Simulation summary

Within GGA-PBEsol, selenium at the bromine position (Se_{Br}) (2-fold site) in InCdBr3 (Pnma, no. 62) (1 in 24) is found to have a substitution energy of 1.53 eV.

Titanium at the cadmium position (Ti_{Cd}) in chalcopyrite cadmium germanium phosphide (I-42d, no. 122) (1 in 8) was studied in GGA-PBEsol, where its substitution energy equals -0.01 eV.

Aluminum at the gallium position (Al_{Ga}) (site 1 of 4) in ordered GaP0.75As0.25 (Pm, no. 6) (1 in 16) was studied in r2SCAN+rVV10 (remark: doubtful: it includes the strain energy of another functional's geometry), where its substitution energy equals -0.14 eV.

Within PET-OMat-S (machine-learned potential), nickel at the zinc position (Ni_{Zn}) in PtAu2Zn (P4mm, no. 99) (1 in 8) is found to have a substitution energy of 0.74 eV.

Within GGA-PBEsol, zinc at the gallium position (Zn_{Ga}) (3-fold site) in MoGa3 (P42/mnm, no. 136) (1 in 24) is found to have a substitution energy of 0.79 eV.

Arsenic at the phosphorus position (As_{P}) (3-fold site) in WNiP (P31m, no. 157) (1 in 9) was studied in TM (remark: doubtful: it includes the strain energy of another functional's geometry), where its substitution energy equals 1.25 eV.

Lanthanum at the hafnium position (La_{Hf}) (6-fold site) in Ca4Hf4O11 (Pm, no. 6) (1 in 8) was studied in r²SCAN (remark: doubtful: two programs disagree under PBEsol), where its substitution energy equals 1.05 eV.

Within r2SCAN+rVV10, molybdenum at the bismuth position (Mo_{Bi}) (site 2 of 2) in Ca2Bi2O7 (Imma, no. 74) (1 in 8) (remark: doubtful: it includes the strain energy of another functional's geometry) is found to have a substitution energy of -4.60 eV.

Silver at the platinum position (Ag_{Pt}) in B20 PtAl (P213, no. 198) (1 in 16) was studied in r2SCAN+SOC, where its substitution energy equals 1.71 eV.

Within mBEEF, Hf substituting for Sr in Sr2CoPdN (P4/mmm) (1 in 12) (remark: doubtful: it includes the strain energy of another functional's geometry) is found to have a substitution energy of -0.34 eV.

Within GGA-PBEsol, iodine at the bromine position (I_{Br}) in a sheet of NbS2Br2 (1 in 12) is found to have a substitution energy of 0.45 eV.

Within GGA-PBEsol, oxygen at the nitrogen position (O_{N}) (site 2 of 3) in Hf4Zr2CN5 (C2/m, no. 12) (1 in 15) is found to have a substitution energy of -1.27 eV.

Within HSE06, B at the Cu position in hexagonal CuCNS (P6$_{3}$mc, hexagonal) (1 out of 8) (remark: doubtful: it includes the strain energy of another functional's geometry) is found to have a substitution energy of 4.74 eV.

Within HSE06, Sn substituting for Bi in Mg2YBiO6 (R3) (1 in 4) (remark: doubtful: it includes the strain energy of another functional's geometry) is found to have a substitution energy of -0.15 eV.

Within r²SCAN, Sb substituting for Sn in Mg2Sn2GeO8 (C2/m) (1 in 4) (remark: doubtful: two programs disagree under PBEsol) is found to have a substitution energy of 2.24 eV.

Sulfur at the bromine position (S_{Br}) in PtBr2I2 (C2/m, no. 12) (1 in 10) was studied in PET-OMat-S+D3(BJ) (machine-learned potential), where its substitution energy equals 1.69 eV.

Within MACE-MPA-0 (machine-learned potential), rhodium at the gold position (Rh_{Au}) in L12-ordered Au3Cu (1 in 24) is found to have a substitution energy of 0.33 eV.

Within LDA, lead at the scandium position (Pb_{Sc}) in ScInGaN3 (P-3m1, no. 164) (1 in 8) (remark: doubtful: it includes the strain energy of another functional's geometry) is found to have a substitution energy of 7.20 eV.

Within GGA-PBEsol, aluminum at the gallium position (Al_{Ga}) in Au2GaSn2 (Cmc21, no. 36) (1 in 6) is found to have a substitution energy of -0.15 eV.

Within LDA, scandium at the indium position (Sc_{In}) in delafossite silver indium oxide (R-3m, no. 166) (1 in 7) (remark: doubtful: it includes the strain energy of another functional's geometry) is found to have a substitution energy of -4.78 eV.

Niobium at the molybdenum position (Nb_{Mo}) in sodium hexachloromolybdate(III) (Na3MoCl6) (P-31c, no. 163) (1 in 4) was studied in r²SCAN (remark: doubtful: the run may have ended in a false, metastable or unconverged electronic or spin state), where its substitution energy equals -0.79 eV.

Thallium at the indium position (Tl_{In}) in chalcopyrite silver indium selenide (1 in 8) was studied in revTPSS (remark: doubtful: it includes the strain energy of another functional's geometry), where its substitution energy equals 0.95 eV.

Within GGA-PBEsol, oxygen at the nitrogen position (O_{N}) in Ta2CN (Cmc21, no. 36) (1 in 8) is found to have a substitution energy of -1.67 eV.

Within r²SCAN, Ir substituting for Pt (next to 12 Pt) in RhPt4 (R-3m) (1 in 28) is found to have a substitution energy of 0.31 eV.

As substituting for Si in Mg2SiO4 (P-3m1) (1 in 6) was studied in PET-OMat-S (machine-learned potential), where its substitution energy equals 6.07 eV.

Within MACE-MPA-0 (machine-learned potential), ruthenium at the tantalum position (Ru_{Ta}) in C15 TaCo2 (1 in 8) is found to have a substitution energy of 0.12 eV.

Within PET-OMAD-S (machine-learned potential), tin at the gallium position (Sn_{Ga}) (11-fold site) in YZnGa5 (P4/mmm, no. 123) (1 in 20) is found to have a substitution energy of 0.27 eV.

Within GGA-PBEsol, phosphorus at the oxygen position (P_{O}) in YCu3O4 (Pm-3n, no. 223) (1 in 16) is found to have a substitution energy of 3.81 eV.

Manganese at the nickel position (Mn_{Ni}) in RhPt9Ni2 (P4/mmm, no. 123) (1 in 8) was studied in GGA-PBEsol, where its substitution energy equals -0.97 eV.

Rhenium at the niobium position (Re_{Nb}) in TiV2NbO8 (Cmm2, no. 35) (1 in 4) was studied in GGA-PBEsol (remark: doubtful: the cell isn't fully relaxed), where its substitution energy equals 3.71 eV.

Chromium at the titanium position (Cr_{Ti}) (site 2 of 2) in Ti2WMoC3 (P1, no. 1) (1 in 8) was studied in GGA-PBEsol, where its substitution energy equals 2.17 eV.

Tellurium at the antimony position (Te_{Sb}) in ordered ScAs0.5Sb0.5 (P63/mmc, no. 194) (1 in 8) was studied in LDA (remark: doubtful: it includes the strain energy of another functional's geometry), where its substitution energy equals -1.02 eV.